- hydroxylated α-Al2O3(0001), with 15.3 bridging OH per nm², ordered monolayer of the silanetriol C8H20O3Si (O-H* + R-Si(OH)3 → O-Si(OH)2R* + H2O, R = octyl), 3.41 molecules per nm², 2 per cell: BEEF-vdW on rev-vdW-DF2 geometries (remark: not checked against measurements; the silanes aren't cross-linked) reaction energy per molecule relative to the uncoated surface and gas-phase molecules (negative = favorable) -0.45 eV
- pristine (0001) facet of Ru, ordered monolayer of the phosphonic acid C4H11O3P (R-PO(OH)2 → RPO3H* + ½ H2, R = butyl), 3.97 molecules per nm², 1 per cell: optB88-vdW on rev-vdW-DF2 geometries (remark: not checked against measurements) reaction energy per molecule relative to the uncoated surface and gas-phase molecules (negative = favorable) -2.50 eV